Calculated properties

Within PBEsol, CoRh₂S₄ (Fd3̄m) is found to have a volumetric mass density of 6.058 g/cm³, a ⟨d_NN⟩ of 2.173 Å, a lattice parameter a of 9.516 Å and an average distance from the Co site to its 4 nearest neighbors of 2.100 Å. As measured, it has a = 9.74 Å (spinel). lead zirconium oxide (P2₁/m) was studied in PBEsol, where its electron band mass equals 0.57 mₑ. Ga3As2Sb (P-3m1) (on the lattice of In3As2Sb) was studied in HSE06, where its N(E) within ~0.2 eV of E_F equals 0.442 states/eV per atom. Fe₇Pd (I4/mmm) was studied in optB86b-vdW, where its net magnetization equals 2.3 Bohr magnetons per atom. AlGa₂In₅N₈ (P3m1) was studied in r2SCAN, where its volume equals 14 Å³/atom. Within evGW0@r2SCAN, Cl₆HgNa₂Sn (R3) is found to have a computed minimum vertical band gap of 3.854 eV. Within r2SCAN, Mo₂Ta₂W₃ (R3̄m) is found to have a lattice parameter a of 4.507 Å, a lattice parameter c of 19.46 Å, a volumetric mass density of 16.09 g/cm³, a ⟨d_NN⟩ of 2.744 Å, a minimum first-shell distance around Ta of 2.748 Å and a largest Ta–ligand distance in the first coordination shell of 3.195 Å. ScIn5B2N8 (P3m1) was studied in HSE06, where its volumetric mass density equals 5.950 g/cm³, its ⟨d_NN⟩ equals 1.927 Å, its lattice parameter a equals 3.373 Å, its lattice parameter c equals 21.32 Å and its average distance from the In site to its 4 nearest neighbors equals 2.116 Å. Within r2SCANh, CsO₃RbSn₂ (R3̄m) (+1.2% shear strain between [1-100] and [0001]) is found to have a computed band-gap energy of 1.9 eV. Within PBEsol, Al₂InN₆Sc₃ (Amm2) (-1.2% uniaxial strain along [010]) is found to have a volume of 10 Å³/atom. FePd₆Pt₂ (C2/m) was studied in PBEsol, where its volume equals 14 Å³/atom. C₁₄H₁₄Cl₂N₂O₄Pt (C2/c) was studied in r2SCAN+D3(BJ), where its electron band mass equals 3.86 mₑ. Within PBEsol, Ni2In3Bi (Fmm2) is found to have a volume of 19 Å³/atom. Within r2SCAN+SOC, SbSc₄Te₄ (C2/m) (+1% uniaxial strain along [001]) is found to have a N(E) within ~0.2 eV of E_F of 0.328 states/eV per atom. WZr₄ (I4/m) (on the lattice of Ta4W) was studied in r2SCAN+SOC, where its N(E) within ~0.2 eV of E_F equals 1.038 states/eV per atom. Au₂CuGe₄ (R3̄m) was studied in HSE06, where its ΔH_f equals 0.2 eV per atom.